{"compound": "tetragonal Ni4Be2GeSi", "space_group": "P4/mmm, #123", "method": "r2SCAN, harmonic", "min ω_opt(Γ) (r2SCAN, < 0 if imaginary) [cm^-1]": 143, "ω_max(Γ) (r2SCAN, no LO-TO splitting) [cm^-1]": 419, "lowest cell-doubling phonon frequency (r2SCAN, negative if imaginary) [cm^-1]": 54, "largest-magnitude imaginary frequency in the r2SCAN phonon spectrum (shown as negative, 0 if none) [cm^-1]": 0, "r²SCAN maximum phonon frequency ω_max [cm^-1]": 428, "first moment of the normalized r2SCAN phonon density of states [cm^-1]": 246}